AgBr₄Li₃ (No. 121)
functional: r2SCAN+SOC
V/N: 26.2 Å³ per atom

Ag₂BaSi₂ (No. 139)
functional: PBEsol+D3(BJ)
V/N: 20.1 Å³ per atom